[r2SCAN+rVV10] AuBa8P5 [I-4]: distance to the convex hull = 0.0 meV/atom, crystal binding energy relative to isolated atoms = 4.04 eV per atom, theoretical density = 5.19 g/cm3, formation enthalpy with spin-orbit coupling = -1.226 eV per atom